Simulation summary

LaRhSi (space group P2_13, no. 198); r²SCAN; density-of-states ratio g(E_F)/⟨g(E)⟩ (average taken on the emptier side): 0.47; average density of states on the emptier side: 0.64 per eV per atom